Relaxed structures from a DFT study of P on In's site near the interface of Al2O3 on In-terminated InP(001)

They can include metastable forms and reference structures, such as a clean host or a free molecule. Learned potentials proposed many of the starting structures, and made any amorphous part.

A periodic cell (Al58H2In55O98P49, charge -1, net moment 1 μB), relaxed in r2SCAN:
262
Lattice="11.8136 0 0 0 11.8136 0 0.3338 0.4991 31.6408" pbc="T T T"
In 0.395 0.131 0.008
In 6.408 5.6 0.021
O 7.547 10.618 0.019
In 11.626 6.191 0.193
In 5.969 0.094 0.339
In 9.011 3.064 0.265
In 2.72 3.211 0.254
In 8.831 9.127 0.65
In 2.89 9.111 0.902
P 4.466 4.684 1.552
P 7.373 1.738 1.685
P 7.27 7.423 1.705
P 10.51 10.71 1.72
P 1.454 1.648 1.812
P 10.309 4.646 1.756
P 1.388 7.416 1.837
P 4.489 10.654 1.977
In 8.924 0.243 3.166
In 5.864 3.23 3.155
In 11.793 3.151 3.228
In 3.06 6.069 3.226
In 8.805 6.091 3.243
In 11.776 9.111 3.226
In 5.933 8.982 3.28
In 2.909 0.287 3.379
P 4.477 1.749 4.731
P 10.304 1.726 4.739
P 1.519 4.615 4.679
P 7.34 4.628 4.729
P 10.32 7.588 4.683
P 7.441 10.544 4.65
P 4.406 7.595 4.766
P 1.463 10.528 4.764
In 11.842 6.125 6.147
In 5.952 0.208 6.161
In 11.791 0.23 6.205
In 2.97 3.183 6.224
In 8.837 3.186 6.229
In 5.909 6.124 6.231
In 8.877 9.083 6.186
In 2.941 9.086 6.258
P 1.477 1.707 7.674
P 7.377 1.691 7.695
P 4.428 4.66 7.706
P 10.348 4.684 7.657
P 1.456 7.59 7.695
P 7.389 7.629 7.674
P 4.451 10.586 7.671
P 10.324 10.562 7.684
In 2.966 0.248 9.168
In 8.864 0.229 9.185
In 5.913 3.188 9.188
In 11.822 3.207 9.153
In 2.947 6.128 9.187
In 8.882 6.166 9.161
In 5.911 9.103 9.17
In 11.782 9.077 9.173
P 10.348 1.735 10.624
P 7.401 4.696 10.631
P 4.442 7.606 10.632
P 1.459 10.572 10.604
P 4.419 1.738 10.664
P 1.459 4.676 10.669
P 10.317 7.628 10.693
P 7.381 10.571 10.659
In 11.815 0.243 12.107
In 5.928 0.271 12.133
In 8.899 3.241 12.113
In 2.906 9.06 12.069
In 2.952 3.225 12.171
In 5.934 6.162 12.157
In 11.808 6.153 12.186
In 8.816 9.096 12.195
P 4.395 10.541 13.482
P 1.478 1.696 13.604
P 7.406 1.796 13.563
P 4.419 4.738 13.634
P 1.46 7.666 13.64
P 10.305 10.633 13.596
P 10.354 4.66 13.664
P 7.355 7.622 13.717
In 3.01 12.014 15.004
In 8.853 0.331 15.082
In 5.9 3.229 15.074
In 11.88 3.192 15.146
In 11.702 9.104 15.1
In 5.78 9.159 15.099
In 2.936 6.209 15.17
In 8.919 6.153 15.202
P 4.637 1.484 16.451
P 7.199 10.782 16.451
P 7.369 4.632 16.631
P 1.56 4.66 16.599
P 1.41 10.675 16.558
P 10.352 1.704 16.663
P 10.474 7.568 16.698
P 4.262 7.825 16.73
In 8.751 9.14 17.492
In 3.022 2.924 17.658
P 2.645 9.212 17.675
In 6.165 6.507 17.943
In 8.664 2.974 18.123
In 0.208 0.479 18.221
In 11.213 5.096 18.203
O 1.58 8.204 18.218
In 6.028 0.307 18.418
O 7.268 8.108 18.616
O 1.518 1.972 18.844
O 3.233 10.004 18.856
O 7.72 1.303 19.156
O 4.421 3.268 19.182
O 8.609 10.209 19.369
H 9.189 3.777 19.559
O 4.282 0.652 19.723
O 3.498 6.003 19.653
Al 0.8 8.227 19.784
Al 7.164 9.272 19.944
O 5.735 10.288 19.923
O 0.756 4.529 19.959
Al 4.658 4.78 19.983
O 6.141 5.773 19.983
O 11.165 9.177 19.974
Al 4.066 10.803 20.249
O 11.551 11.647 20.158
Al 1.149 2.863 20.305
Al 10.032 10.632 20.338
Al 4.354 2.172 20.741
O 11.774 7.002 20.785
Al 7.93 1.377 20.95
O 2.22 8.297 20.896
O 11.377 2.413 20.98
O 6.216 2.13 21.15
Al 3.156 6.82 21.101
O 9.501 0.443 21.319
O 2.624 2.896 21.296
Al 0.511 5.469 21.375
O 7.17 8.212 21.423
Al 6.224 6.684 21.525
O 4.777 4.015 21.601
Al 10.807 8.369 21.608
O 8.493 3.023 21.749
Al 11.335 0.759 21.77
O 9.478 9.644 21.752
O 3.088 10.62 21.795
Al 10.236 3.24 22.101
Al 6.673 3.646 22.127
O 2.168 5.671 22.104
O 4.575 6.987 22.148
O 7.289 11.923 22.164
O 4.252 1.051 22.333
O 10.92 4.889 22.328
Al 2.088 9.247 22.421
O 1.194 0.903 22.523
Al 3.108 4.104 22.598
O 6.943 5.421 22.563
O 0.287 9.096 22.638
O 9.76 7.385 22.686
Al 5.925 1.043 22.8
Al 8.361 8.597 22.781
Al 8.904 11.477 23.023
Al 2.784 12.063 22.975
O 10.792 11.507 23.243
O 10.957 2.347 23.451
O 6.446 2.667 23.587
Al 10.278 5.982 23.602
O 2.794 8.136 23.66
O 1.61 3.761 23.762
Al 1.017 2.062 23.926
O 4.168 4.854 23.852
Al 11.76 10.279 23.948
Al 3.808 6.656 23.95
O 8.437 9.982 23.981
O 7.516 7.687 24.107
O 1.792 10.448 24.078
O 8.782 1.115 24.162
Al 7.371 5.96 24.212
O 8.986 5.143 24.431
O 2.753 1.286 24.49
O 6.111 0.418 24.566
O 11.724 6.365 24.553
Al 7.278 1.736 24.8
Al 1.186 5.114 24.883
Al 10.27 1.635 25.065
O 5.133 6.896 25.084
Al 2.357 9.076 25.096
O 12.051 1.432 25.392
Al 5.02 4.804 25.407
O 6.797 4.84 25.442
O 2.618 5.967 25.413
Al 8.077 8.924 25.409
O 10.996 9.582 25.369
O 9.446 7.57 25.785
Al 11.36 7.784 25.831
O 6.299 9.565 25.784
Al 8.515 4.102 25.909
Al 3.627 1.543 26.01
O 10.191 3.305 25.966
Al 5.974 11.273 26.028
O 4.536 3.138 26.105
O 1.245 8.356 26.245
O 3.644 9.031 26.227
O 7.766 2.492 26.275
Al 5.281 8.204 26.325
O 9.715 0.446 26.476
O 1.027 4.341 26.483
O 4.504 11.959 26.711
Al 10.3 10.512 26.871
Al 0.71 1.035 27.005
O 8.653 9.686 26.976
Al 2.651 5.173 27.145
O 4.555 5.427 27.123
Al 11.385 3.633 27.248
O 11.188 6.561 27.179
O 12.066 11.212 27.208
O 2.343 1.571 27.278
Al 9.42 6.604 27.258
O 6.789 7.481 27.325
O 6.855 12.078 27.373
O 8.758 4.995 27.455
Al 8.393 1.189 27.556
Al 2.593 8.265 27.597
Al 4.821 3.732 27.868
O 11.49 2.039 28.052
O 2.058 6.574 28.094
O 4.431 7.881 28.134
Al 5.759 6.301 28.244
O 3.072 3.901 28.389
Al 7.922 8.748 28.358
O 10.922 9.374 28.384
Al 5.317 0.519 28.471
Al 0.4 6.181 28.531
O 4.842 2.19 28.609
O 6.31 4.572 28.565
O 8.813 2.598 28.741
O 11.695 4.496 28.821
O 9.034 7.366 28.756
O 2.012 9.617 28.754
Al 0.4 10.456 28.768
Al 3.02 2.033 28.913
Al 8.018 4.165 28.913
O 6.52 9.684 29.017
O 9.047 12.013 29.015
O 3.648 12.029 29.274
Al 10.4 1.337 29.362
Al 5.276 8.584 29.555
Al 10.248 8.332 29.728
O 11.713 7.159 29.819
O 11.655 11.801 29.836
O 5.936 6.974 29.948
O 8.787 9.472 29.893
Al 3.022 10.563 29.886
Al 7.789 10.993 29.872
O 6.35 12.15 29.93
O 1.718 2.21 30.134
Al 0.513 3.509 30.176
O 8.134 4.753 30.62
O 4.147 9.381 30.588
O 10.855 2.52 30.734
H 4.279 2.889 30.936
O 1.263 4.731 31.218
O 2.05 10.849 31.314
O 10.489 8.273 31.514

A periodic cell (Al58H2In55O98P49, charge -2), relaxed in r2SCAN:
262
Lattice="11.8136 0 0 0 11.8136 0 0.3338 0.4991 31.6408" pbc="T T T"
In 0.376 0.125 0.004
In 6.389 5.592 0.007
O 7.554 10.631 0.015
In 2.704 3.204 0.223
In 11.627 6.179 0.177
In 5.966 0.089 0.344
In 8.997 3.062 0.256
In 8.824 9.121 0.633
In 2.883 9.1 0.893
P 4.478 4.642 1.534
P 7.394 1.714 1.682
P 10.331 4.617 1.739
P 7.287 7.394 1.684
P 10.524 10.676 1.707
P 1.48 1.623 1.792
P 1.411 7.377 1.816
P 4.509 10.614 1.964
In 5.888 3.2 3.144
In 8.951 0.21 3.156
In 11.821 3.119 3.21
In 3.09 6.032 3.208
In 8.832 6.063 3.219
In 11.8 9.069 3.202
In 5.962 8.944 3.266
In 2.941 0.259 3.356
P 7.492 10.486 4.63
P 4.528 1.694 4.709
P 10.36 1.67 4.717
P 1.571 4.559 4.656
P 7.391 4.579 4.699
P 4.458 7.536 4.744
P 10.368 7.532 4.659
P 1.518 10.47 4.72
In 6.01 0.149 6.142
In 0.085 6.067 6.124
In 11.861 0.164 6.172
In 3.026 3.123 6.206
In 8.894 3.133 6.197
In 5.972 6.068 6.211
In 2.998 9.034 6.224
In 8.938 9.026 6.17
P 1.562 1.611 7.642
P 10.428 4.598 7.62
P 7.473 7.549 7.648
P 4.528 10.504 7.636
P 10.425 10.479 7.648
P 7.463 1.615 7.655
P 4.511 4.582 7.671
P 1.53 7.527 7.651
In 8.979 0.159 9.137
In 11.898 3.1 9.116
In 3.034 6.067 9.135
In 8.98 6.082 9.134
In 5.996 9.025 9.143
In 3.056 0.153 9.154
In 6.003 3.106 9.155
In 11.88 8.996 9.166
P 4.543 1.626 10.621
P 10.457 1.626 10.612
P 1.56 4.577 10.572
P 7.521 4.585 10.588
P 4.536 7.514 10.585
P 1.565 10.478 10.601
P 7.526 10.475 10.578
P 10.437 7.512 10.661
In 3.045 3.136 12.075
In 9.009 3.135 12.108
In 11.932 6 12.144
In 6.06 6.072 12.092
In 3.021 8.96 12.072
In 8.943 9.004 12.146
In 6.112 11.99 12.071
In 11.926 11.952 12.136
P 4.653 10.394 13.377
P 1.616 1.652 13.546
P 4.594 4.561 13.514
P 7.566 1.662 13.578
P 1.626 7.446 13.572
P 7.485 7.522 13.625
P 10.447 10.456 13.59
P 10.468 4.54 13.663
In 3.281 11.933 14.8
In 6.051 3.134 15.062
In 3.26 6.092 15.075
In 11.891 8.853 15.077
In 5.906 8.975 15.112
In 9.003 11.96 15.102
In 11.932 3.019 15.179
In 9.012 6.084 15.152
P 1.483 10.738 15.98
P 4.777 1.373 16.414
P 1.811 4.46 16.437
P 7.333 10.644 16.476
P 7.458 4.59 16.633
P 10.424 1.575 16.74
P 10.542 7.416 16.689
P 4.353 7.714 16.677
In 8.895 9.045 17.62
In 3.118 2.697 17.664
In 6.222 6.512 17.851
P 1.744 10.415 18.067
In 8.822 3 18.157
O 1.047 9.063 18.286
In 1.226 5.969 18.382
In 6.129 12.07 18.413
In 11.996 0.497 18.501
O 7.333 8.059 18.669
O 3.133 10.38 18.746
O 1.524 2.049 18.895
O 7.75 1.415 19.183
O 4.414 3.302 19.177
H 9.589 3.986 19.353
O 8.513 10.269 19.446
O 4.362 0.738 19.73
O 3.336 5.951 19.653
Al 0.561 8.141 19.727
O 6.033 5.86 19.94
Al 7.094 9.273 19.939
O 5.648 10.269 19.863
Al 4.603 4.817 19.965
O 0.711 4.585 20.051
O 10.871 9.081 20.056
Al 4.009 10.901 20.212
Al 1.118 2.924 20.342
Al 9.932 10.643 20.449
O 11.481 11.572 20.428
Al 4.346 2.225 20.754
O 2.11 8.342 20.827
Al 7.881 1.425 20.989
O 11.343 2.426 20.972
Al 3.041 6.876 21.078
O 11.696 7.083 21.093
O 6.182 2.176 21.183
O 2.602 2.933 21.32
O 9.426 0.53 21.421
Al 0.429 5.516 21.473
Al 6.149 6.73 21.504
O 7.089 8.265 21.459
O 4.746 4.071 21.588
O 8.438 3.106 21.713
Al 10.713 8.436 21.74
O 3.032 10.669 21.779
Al 11.249 0.821 21.909
O 9.374 9.78 21.928
Al 10.181 3.269 22.068
Al 6.626 3.698 22.136
O 2.128 5.718 22.15
O 4.489 7.018 22.1
O 7.201 11.937 22.174
O 4.197 1.088 22.347
Al 2.005 9.287 22.348
O 10.836 4.898 22.385
O 1.146 0.935 22.577
Al 3.065 4.146 22.597
O 6.881 5.48 22.558
O 12.034 9.234 22.677
Al 5.866 1.083 22.814
O 9.633 7.462 22.784
Al 8.235 8.665 22.857
Al 2.737 12.083 22.996
Al 8.816 11.48 23.064
O 10.901 2.337 23.406
O 10.699 11.603 23.431
O 6.386 2.722 23.6
Al 10.197 6.026 23.618
O 2.719 8.183 23.621
O 1.548 3.803 23.762
O 4.121 4.884 23.845
Al 3.725 6.685 23.915
Al 1.004 2.101 23.952
Al 11.733 10.366 24.018
O 8.298 10.036 24.083
O 1.765 10.528 24.13
O 8.676 1.168 24.171
Al 7.303 5.996 24.22
O 7.407 7.725 24.169
O 2.72 1.337 24.506
O 8.915 5.181 24.451
O 6.025 0.471 24.588
O 11.657 6.4 24.557
Al 7.192 1.79 24.828
Al 1.119 5.149 24.883
Al 10.222 1.599 25.011
O 5.042 6.918 25.077
Al 2.305 9.107 25.072
O 12.008 1.494 25.404
Al 4.958 4.85 25.403
O 2.561 5.986 25.408
O 10.939 9.602 25.395
O 6.733 4.873 25.451
Al 7.994 8.937 25.473
O 9.383 7.595 25.811
Al 11.301 7.814 25.835
O 6.225 9.587 25.839
O 10.128 3.302 25.943
Al 8.463 4.118 25.906
Al 3.595 1.566 26.021
Al 5.923 11.299 26.035
O 4.489 3.168 26.105
O 1.195 8.375 26.23
O 3.582 9.044 26.215
O 7.69 2.527 26.31
Al 5.21 8.216 26.328
O 9.664 0.453 26.459
O 0.97 4.363 26.48
O 4.459 11.979 26.733
Al 10.242 10.527 26.88
Al 0.67 1.055 27.003
O 8.601 9.699 27.023
Al 2.606 5.184 27.136
O 4.509 5.449 27.129
Al 11.324 3.632 27.225
O 11.14 6.578 27.176
O 12.014 11.235 27.204
O 2.304 1.58 27.287
Al 9.373 6.611 27.266
O 6.757 7.489 27.327
O 6.817 12.091 27.379
Al 8.356 1.202 27.547
O 8.723 4.998 27.459
Al 2.538 8.282 27.575
Al 4.782 3.748 27.86
O 11.446 2.049 28.052
O 2.017 6.588 28.081
O 4.394 7.904 28.121
Al 5.729 6.307 28.237
O 3.03 3.912 28.383
Al 7.893 8.743 28.39
O 10.894 9.376 28.386
Al 5.288 0.535 28.48
Al 0.36 6.176 28.511
O 4.809 2.205 28.603
O 6.274 4.579 28.561
O 8.782 2.594 28.749
O 1.976 9.636 28.742
O 11.646 4.496 28.807
O 9.002 7.36 28.777
Al 0.363 10.468 28.757
Al 2.99 2.041 28.914
Al 7.982 4.16 28.907
O 9.024 12.007 28.998
O 6.503 9.682 29.053
O 3.624 12.042 29.291
Al 10.366 1.339 29.358
Al 5.241 8.586 29.546
Al 10.236 8.326 29.73
O 11.692 7.15 29.808
O 11.627 11.805 29.834
O 5.892 6.973 29.943
O 8.777 9.47 29.915
Al 2.99 10.569 29.88
Al 7.772 10.996 29.871
O 6.332 12.159 29.934
O 1.685 2.207 30.127
Al 0.481 3.506 30.153
O 8.108 4.744 30.614
O 4.11 9.38 30.573
O 10.832 2.517 30.729
H 4.252 2.904 30.879
O 1.249 4.724 31.192
O 2.03 10.841 31.319
O 10.494 8.266 31.514

A periodic cell (Al58H2In55O98P49, charge -2), relaxed in r2SCAN:
262
Lattice="11.8136 0 0 0 11.8136 0 0.3338 0.4991 31.6408" pbc="T T T"
In 0.391 0.132 0.008
In 6.42 5.592 0.014
O 7.55 10.621 0.016
In 11.622 6.193 0.195
In 5.971 0.095 0.341
In 9.012 3.066 0.263
In 2.722 3.22 0.261
In 8.828 9.127 0.658
In 2.889 9.112 0.905
P 4.464 4.693 1.553
P 7.375 1.74 1.684
P 7.264 7.425 1.706
P 10.509 10.712 1.72
P 1.454 1.649 1.809
P 10.309 4.645 1.757
P 1.387 7.416 1.837
P 4.49 10.653 1.977
In 8.922 0.242 3.171
In 5.86 3.233 3.153
In 11.796 3.151 3.231
In 3.056 6.065 3.232
In 8.802 6.094 3.242
In 11.775 9.112 3.228
In 5.938 8.984 3.287
In 2.909 0.288 3.379
P 4.48 1.747 4.729
P 10.307 1.722 4.737
P 1.519 4.611 4.685
P 7.344 4.623 4.725
P 10.321 7.586 4.683
P 7.446 10.544 4.657
P 4.411 7.59 4.764
P 1.465 10.525 4.762
In 5.953 0.205 6.166
In 11.794 0.227 6.211
In 2.974 3.178 6.23
In 8.841 3.182 6.231
In 5.915 6.117 6.235
In 11.843 6.122 6.152
In 8.88 9.078 6.194
In 2.945 9.08 6.257
P 1.484 1.698 7.676
P 7.383 1.683 7.691
P 4.438 4.648 7.708
P 10.354 4.676 7.655
P 1.465 7.582 7.69
P 7.397 7.618 7.677
P 4.455 10.575 7.668
P 10.33 10.554 7.686
In 2.972 0.234 9.174
In 8.863 0.217 9.191
In 5.92 3.171 9.197
In 11.831 3.203 9.159
In 2.959 6.122 9.19
In 8.894 6.155 9.171
In 5.911 9.089 9.173
In 11.796 9.069 9.177
P 10.356 1.722 10.618
P 7.41 4.681 10.629
P 4.449 7.594 10.641
P 1.474 10.556 10.612
P 4.432 1.71 10.665
P 1.476 4.669 10.665
P 10.342 7.613 10.688
P 7.378 10.556 10.654
In 11.82 0.231 12.109
In 8.905 3.223 12.115
In 2.918 9.048 12.098
In 5.919 0.231 12.158
In 2.97 3.212 12.168
In 5.945 6.142 12.166
In 11.846 6.155 12.201
In 8.823 9.075 12.18
P 4.406 10.502 13.536
P 1.492 1.685 13.588
P 7.411 1.767 13.553
P 10.377 4.647 13.64
P 4.435 4.711 13.634
P 10.302 10.617 13.576
P 1.497 7.649 13.68
P 7.38 7.602 13.699
In 2.978 11.985 15.028
In 8.854 0.306 15.082
In 5.919 3.201 15.076
In 11.892 3.179 15.13
In 5.779 9.058 15.149
In 11.709 9.113 15.097
In 8.938 6.128 15.182
In 3.028 6.213 15.226
P 7.201 10.75 16.443
P 4.629 1.467 16.45
P 10.346 1.706 16.637
P 7.442 4.561 16.608
P 1.568 4.651 16.577
P 1.299 10.752 16.566
P 10.48 7.559 16.674
P 4.357 7.736 16.819
In 8.765 9.127 17.502
P 2.588 9.285 17.63
In 3.017 2.917 17.653
In 6.264 6.444 17.898
In 8.69 2.938 18.114
In 11.984 0.513 18.231
In 11.221 5.098 18.174
O 1.532 8.253 18.2
In 6.028 12.1 18.403
O 7.33 8.063 18.643
O 1.514 1.981 18.854
O 3.115 10.084 18.863
O 7.711 1.29 19.162
O 4.414 3.271 19.18
O 8.591 10.219 19.38
H 9.237 3.716 19.557
O 4.304 0.654 19.736
O 3.473 5.993 19.664
Al 0.794 8.257 19.773
Al 7.15 9.258 19.93
O 5.699 10.246 19.889
O 0.75 4.543 19.961
Al 4.653 4.791 19.968
O 6.145 5.763 19.981
O 11.143 9.19 19.981
Al 4.034 10.799 20.218
O 11.536 11.657 20.171
Al 1.146 2.881 20.305
Al 10.017 10.644 20.34
Al 4.354 2.182 20.734
O 11.775 7.025 20.789
Al 7.921 1.386 20.948
O 2.216 8.311 20.897
O 11.378 2.423 20.986
Al 3.146 6.831 21.097
O 6.214 2.143 21.154
O 9.492 0.459 21.331
O 2.618 2.906 21.299
Al 0.507 5.489 21.368
O 7.16 8.22 21.43
Al 6.219 6.686 21.51
O 4.773 4.027 21.596
Al 10.802 8.384 21.608
Al 11.329 0.768 21.771
O 8.487 3.037 21.753
O 9.472 9.666 21.77
O 3.087 10.635 21.801
Al 10.232 3.253 22.095
Al 6.666 3.66 22.122
O 2.16 5.687 22.116
O 4.571 6.995 22.144
O 7.277 11.93 22.165
O 4.245 1.08 22.34
O 10.917 4.902 22.326
Al 2.085 9.26 22.419
O 1.187 0.91 22.529
Al 3.108 4.115 22.589
O 6.938 5.433 22.564
O 0.282 9.111 22.64
O 9.754 7.399 22.689
Al 5.918 1.059 22.794
Al 8.351 8.608 22.782
Al 8.897 11.481 23.019
Al 2.784 12.08 22.966
O 10.785 11.524 23.259
O 10.952 2.364 23.453
O 6.441 2.683 23.587
Al 10.276 5.992 23.596
O 2.791 8.146 23.66
O 1.611 3.767 23.765
O 4.164 4.864 23.849
Al 1.013 2.072 23.924
Al 3.809 6.667 23.934
Al 11.756 10.29 23.949
O 8.425 9.992 23.99
O 7.512 7.695 24.115
O 1.783 10.455 24.089
O 8.773 1.122 24.162
Al 7.371 5.968 24.208
O 8.986 5.153 24.431
O 2.748 1.29 24.493
O 6.101 0.431 24.566
O 11.721 6.373 24.554
Al 7.271 1.747 24.795
Al 1.186 5.121 24.879
Al 10.268 1.637 25.054
O 5.123 6.904 25.085
Al 2.351 9.082 25.095
O 12.048 1.441 25.392
Al 5.015 4.819 25.404
O 6.794 4.851 25.442
O 2.616 5.97 25.419
Al 8.071 8.93 25.411
O 10.992 9.586 25.37
O 9.444 7.576 25.788
Al 11.357 7.789 25.83
O 6.292 9.572 25.789
Al 8.513 4.107 25.903
Al 3.626 1.55 26.006
O 10.185 3.306 25.965
Al 5.97 11.282 26.024
O 4.533 3.146 26.103
O 1.241 8.359 26.248
O 3.637 9.041 26.227
O 7.759 2.499 26.274
Al 5.272 8.211 26.326
O 9.713 0.448 26.471
O 1.022 4.347 26.481
O 4.502 11.966 26.712
Al 10.297 10.515 26.867
Al 0.71 1.038 27.001
O 8.649 9.69 26.979
Al 2.648 5.178 27.142
O 4.555 5.433 27.126
Al 11.382 3.634 27.244
O 11.186 6.566 27.18
O 12.063 11.216 27.207
O 2.342 1.574 27.277
Al 9.419 6.608 27.258
O 6.786 7.486 27.324
O 8.759 4.998 27.45
O 6.853 12.082 27.373
Al 8.393 1.19 27.549
Al 2.589 8.27 27.595
Al 4.82 3.736 27.863
O 11.489 2.04 28.049
O 2.056 6.578 28.097
O 4.426 7.889 28.131
Al 5.763 6.301 28.241
O 3.071 3.904 28.385
Al 7.918 8.75 28.358
O 10.921 9.376 28.385
Al 5.316 0.523 28.471
Al 0.397 6.181 28.531
O 4.841 2.194 28.609
O 6.314 4.57 28.558
O 8.819 2.595 28.73
O 11.693 4.496 28.819
O 9.031 7.368 28.755
O 2.009 9.621 28.754
Al 0.397 10.459 28.767
Al 3.019 2.037 28.912
Al 8.023 4.161 28.903
O 6.517 9.686 29.019
O 9.046 12.012 29.01
O 3.648 12.031 29.275
Al 10.398 1.339 29.357
Al 5.272 8.584 29.553
Al 10.245 8.334 29.728
O 11.706 7.155 29.82
O 11.653 11.802 29.834
O 5.931 6.973 29.944
O 8.784 9.473 29.892
Al 3.021 10.566 29.887
Al 7.788 10.995 29.871
O 6.35 12.153 29.93
O 1.716 2.209 30.129
Al 0.512 3.509 30.175
O 8.152 4.747 30.603
O 4.144 9.382 30.587
O 10.855 2.519 30.732
H 4.271 2.897 30.932
O 1.262 4.732 31.215
O 2.049 10.851 31.315
O 10.491 8.282 31.513
